Computed values

When AlZnZr2 (space group Pmmm) is calculated with DFT-PBEsol, the minimum optical phonon frequency ω_min at the Γ point (imaginary modes negative) is 123.2 cm-1. When Y2ScBN4 (space group I-4m2) is calculated with PET-MAD-S 1.6 (machine-learned potential), the minimum optical phonon frequency ω_min at the Γ point (imaginary modes negative) is -426.7 cm-1. We ran Stillinger-Weber (force field) on Cd2SeTe (space group P-4m2) (+3% uniaxial strain along [100], other dimensions held) and found that its minimum optical phonon frequency ω_min at the Γ point (imaginary modes negative) is 86.50 cm-1. We ran PET-MAD-S 1.6 (machine-learned potential) on SnAgCu4 (space group C2/m) (remark: doubtful: it relaxed to a cell whose proportions differ from the given one's by over 8%) and found that its minimum optical phonon frequency ω_min at the Γ point (imaginary modes negative) is 62.98 cm-1. When Ca2HgO3 (space group P-3m1) is calculated with SevenNet-0+D3(BJ) (machine-learned potential), the minimum optical phonon frequency ω_min at the Γ point (imaginary modes negative) is 84.11 cm-1. We ran PET-MAD-S 1.6 (machine-learned potential) on TaNaLi2Se2S2 (space group Fmm2) and found that its minimum optical phonon frequency ω_min at the Γ point (imaginary modes negative) is 65.50 cm-1. We ran PET-MAD-S 1.6 (machine-learned potential) on TaYGe (space group I4/mmm) and found that its minimum optical phonon frequency ω_min at the Γ point (imaginary modes negative) is 110.0 cm-1. When Zn2KCsAs2 (space group P-3m1) is calculated with BLYP, the minimum optical phonon frequency ω_min at the Γ point (imaginary modes negative) is 35.40 cm-1. When PbSiGe2 (space group Pmm2) is calculated with MACE-MPA-0 (machine-learned potential), the minimum optical phonon frequency ω_min at the Γ point (imaginary modes negative) is 39.87 cm-1. When Al5N2As2Sb (space group Cm) is calculated with PET-MAD-S 1.6 (machine-learned potential), the minimum optical phonon frequency ω_min at the Γ point (imaginary modes negative) is 68.08 cm-1. When TlAgSiSe4 (space group I-4) is calculated with PET-OMAD-S (machine-learned potential), the minimum optical phonon frequency ω_min at the Γ point (imaginary modes negative) is 46.46 cm-1. We ran DFT-PBEsol on Fe6GaGe2 (space group P-62m) and found that its minimum optical phonon frequency ω_min at the Γ point (imaginary modes negative) is 37.63 cm-1.